DFT results

Calculations on Zr2PtPdAl2 (P-6m2, hexagonal) with LDA yield an electronic DOS in a window of about ±0.4 eV centered on the Fermi energy of 0.623 states/eV per atom.

Calculations on Mn substituting for Ta in TaP (I41md) (1 in 18) with r²SCAN (remark: doubtful: the moment doesn't fit the electron count, so bands are partly filled on this k-mesh) yield a net spin magnetization integrated over the cell of 2.683 μB and a maximum atom-resolved spin moment of 3.396 μB.

Calculations on neutral O at an interstitial site (O_i) in In5P4As (C2/m, monoclinic) (30-atom cell, from the pure elements) with SevenNet-0 (machine-learned potential) yield a defect formation energy of -1.59 eV.

With r²SCAN, we obtain for a neutral vacant Te site (Va_Te) (site 1 of 4) in Ti2WMoTe8 (P-6m2, hexagonal) (48-atom cell) an electronic DOS in a window of about ±0.4 eV centered on the Fermi energy of 0.281 states/eV per atom.

With TM, we obtain for BeZnTe2(110) surface (I-42d, tetragonal) (10.3 Å film) an ionisation energy of 5.30 eV.

With SevenNet-l3i5 (machine-learned potential), we obtain for In2Ga3AsSb4(010) surface (Imm2, orthorhombic) (8.8 Å film) a surface energy of 0.37 J m-2.

Calculations on YZrCoNiAl (Pmm2, orthorhombic) with r²SCAN yield a length of lattice vector a of 4.110 angstrom, a b of 5.302 angstrom, a lattice constant c of 7.870 angstrom, a D_calc of 6.288 g cm⁻³, a mean NN distance of 2.561 angstrom and an Y–neighbour distance averaged over the 15 closest atoms of 3.090 angstrom.

With v2-sregTM, we obtain for CmPd3(111) surface (Pm-3m, cubic) (9.4 Å film) (remark: not the ground state) an electronic DOS in a window of about ±0.2 eV centered on the Fermi energy of 0.364 states/eV per atom, a spin polarization near EF of 22.41 % and a maximum atom-resolved spin moment of 6.675 μB.

Calculations on CdHg2Zn2Se5 (I-4m2) with PET-OMat-S (machine-learned potential) yield a second-order elastic constant C44 of 26.14 GPa, a Poisson's ratio (Hill) of 0.325, a longitudinal sound speed in the polycrystalline material of 3.394 km/s, a transverse sound velocity vt of the polycrystalline aggregate of 1.727 km/s and a Debye temperature derived from elastic moduli of 190.6 K.

Calculations on PdTe (R-3m, rhombohedral) with r2SCAN+rVV10 yield an electronic DOS in a window of about ±0.4 eV centered on the Fermi energy of 0.490 states/eV per atom.

With GGA-PBEsol, we obtain for Fe3Co2Ni3(110) surface (P4mm, tetragonal) (6.9 Å film) an electronic DOS in a window of about ±0.2 eV centered on the Fermi energy of 1.105 states/eV per atom, a spin polarization near EF of -65.76 % and a maximum atom-resolved spin moment of 2.965 μB.

Calculations on ZrNb4Mn5(110) surface (P4/mmm, tetragonal) (6.5 Å film) with GGA-PBEsol yield a surface energy of 2.71 J m-2.

Calculations on SrLaAgSe3(001) surface (P2_1/m, monoclinic) (9.7 Å film) with GGA-PBEsol yield an EA of 3.61 eV.

With r²SCAN, we obtain for CaAlSiH(11-20) surface (P3m1, trigonal) (4.1 Å film) an EA of 3.45 eV.

Calculations on a neutral V vacancy (next to 1 Co and 13 V) in V8Co (I4/mmm) (27-atom cell) with r²SCAN yield a maximum change in position of a host atom of 0.114 angstrom.

Calculations on LaYSn2Sb2O12 (P31m, trigonal) with HSE (remark: doubtful: it includes the strain energy of another functional's geometry) yield a mixing energy relative to LaSnSbO6 and YSnSbO6 in the P-31m structure of -0.379 meV per atom.

With LDA, we obtain for a Cd substitutional on In (Cd_In) (site 2 of 4) in In4Au3SnBi (P3m1, trigonal) (1 in 16) (remark: doubtful: it includes the strain energy of another functional's geometry) a substitutional energy of 0.12 eV.

Calculations on a neutral vacant Rh site (Va_Rh) (6-fold site) in AgRh5Se8 (I-4m2, tetragonal) (28-atom cell) with BEEF-vdW yield an electronic DOS in a window of about ±0.4 eV centered on the Fermi energy of 0.562 states/eV per atom.

Calculations on neutral C at an interstitial site (C_i) in Au3In (Pm-3m, cubic) (32-atom cell) with OFR2 yield an electronic DOS in a window of about ±0.4 eV centered on the Fermi energy of 0.341 states/eV per atom.

Calculations on the (100) surface of YCoSn (Pnma) (10.8 Å film) with r2SCAN+rVV10 yield an E_vac − EF of 4.38 eV.

Calculations on a Zr substitutional on vanadium (Zr_V) in Zn3V2O8 (Cmce, orthorhombic) (1 in 4) with TM (remark: doubtful: the moment doesn't fit the electron count, so bands are partly filled on this k-mesh) yield a net spin magnetization integrated over the cell of 0.535 μB and a maximum atom-resolved spin moment of 0.071 μB.

Calculations on K2SrCr2O8 (R-3m) with SOGGA yield an average electron effective mass of 2.77 mₑ.

Calculations on a neutral vacant Te site (Va_Te) in Ti2Te (I4/mmm, tetragonal) (27-atom cell, Ti-rich) with GGA-PBEsol yield a defect formation energy of 2.39 eV.

With HSE, we obtain for CuAgNb2O6 (P2_1, monoclinic) a calculated bandgap of 1.86 eV.